DFT results

At the r2SCAN level, ZnLi3 [Pm-3m] shows a volumetric mass density of 2.155 g/cm³, a mean NN distance of 2.863 Å, a unit cell dimension a of 4.050 Å and an average distance from the Li site to its 12 nearest neighbors of 2.863 Å.
At the HSE06 level, Al3InGa2As2P4 [C2] shows a volumetric mass density of 3.822 g/cm³, a mean NN distance of 2.404 Å, a unit cell dimension a of 5.605 Å, a b of 16.85 Å, a unit-cell edge length c of 5.604 Å and a conventional unit-cell parameter β of 90.13 degrees.
At the r²SCAN+D3(BJ) level, SnH [R-3m] shows a volumetric mass density of 5.076 g/cm³, a mean NN distance of 1.729 Å, a unit cell dimension a of 4.725 Å, a unit-cell edge length c of 12.15 Å and an average Sn-site bond length (first coordination sphere) of 1.729 Å.
At the HSE06 level, InHgF3 [Pm-3m] shows a volumetric mass density of 6.498 g/cm³, a mean NN distance of 2.472 Å, a unit cell dimension a of 4.565 Å and an average distance from the Hg site to its 6 nearest neighbors of 2.283 Å.
According to r2SCAN, LiBa4B3N6 [Im-3m] has a volumetric mass density of 4.607 g/cm³, a mean NN distance of 1.864 Å, a unit cell dimension a of 7.856 Å and an average distance from the Ba site to its 6 nearest neighbors of 2.845 Å. Measurements on it find a density of 4.564 g/cm³ (cubic, X-ray density) and a = 7.88 Å (cubic).
At the r²SCAN+D3(BJ) level, Hf4VS6Se4 [P3m1] shows a volumetric mass density of 6.238 g/cm³, a mean NN distance of 2.542 Å, a unit cell dimension a of 3.627 Å, a unit-cell edge length c of 29.75 Å and an average distance from the V site to its 6 nearest neighbors of 2.494 Å.
According to HSE06, InGaAlSb2As [Cc] has a volumetric mass density of 5.125 g/cm³, a mean NN distance of 2.570 Å, a unit cell dimension a of 7.509 Å, a b of 12.99 Å, a unit-cell edge length c of 7.460 Å and a conventional unit-cell parameter β of 109.2 degrees.
According to HSE06, Al5P2AsBi2 [I-4m2] has a volumetric mass density of 4.569 g/cm³, a mean NN distance of 2.510 Å, a unit cell dimension a of 4.138 Å, a unit-cell edge length c of 29.29 Å and an average distance from the Bi site to its 4 nearest neighbors of 2.673 Å.
According to HSE06, PbZn3Te4 [P-43m] has a volumetric mass density of 5.674 g/cm³, a mean NN distance of 2.755 Å, a unit cell dimension a of 6.443 Å and an average distance from the Te site to its 3 nearest neighbors of 2.712 Å.
At the r2SCAN level, LaNi2Ga [P63/mmc] shows a volumetric mass density of 7.422 g/cm³, a mean NN distance of 2.538 Å, a unit cell dimension a of 4.179 Å, a unit-cell edge length c of 9.646 Å and an average distance from the La site to its 2 nearest neighbors of 2.815 Å.
According to r2SCAN, Sc4PtIr3 [I4/mmm] has a volumetric mass density of 11.72 g/cm³, a mean NN distance of 2.789 Å, a unit cell dimension a of 4.485 Å, a unit-cell edge length c of 13.40 Å and an average distance from the Pt site to its 8 nearest neighbors of 2.809 Å.
At the r²SCAN+D3(BJ) level, SnPtS2Se2 [P3m1] shows a volumetric mass density of 6.659 g/cm³, a mean NN distance of 2.530 Å, a unit cell dimension a of 3.683 Å, a unit-cell edge length c of 11.38 Å and an average distance from the Sn site to its 6 nearest neighbors of 2.625 Å.
At the r2SCAN level, W2Nb [Cmmm] shows a volumetric mass density of 15.46 g/cm³, a mean NN distance of 2.760 Å, a unit cell dimension a of 4.538 Å, a b of 13.61 Å, a unit-cell edge length c of 3.205 Å and an average distance from the Nb site to its 8 nearest neighbors of 2.785 Å.
At the r2SCAN level, CsCl-type RhIn [Pm-3m] (-3% biaxial strain in the (001) plane) shows a volumetric mass density of 11.05 g/cm³, a mean NN distance of 2.775 Å, a minimum distance from Rh to its nearest neighbors of 2.775 Å, a maximum distance from Rh to its first-shell neighbors of 2.775 Å and a relative change in the (001) interplanar spacing of 5.749 %.
At the r2SCAN level, Li7O2I3 [I4/mmm] shows a volumetric mass density of 3.750 g/cm³, a mean NN distance of 2.204 Å, a unit cell dimension a of 4.107 Å, a unit-cell edge length c of 24.22 Å and an average I-site bond length (first coordination sphere) of 3.031 Å.
At the PBEsol level, Al3CuNi2 [Imma] shows a volumetric mass density of 5.169 g/cm³, a mean NN distance of 2.429 Å, a unit cell dimension a of 8.060 Å, a b of 8.584 Å, a unit-cell edge length c of 4.864 Å and a mean interatomic distance between copper and its 10 nearest neighbouring atoms of 2.465 Å.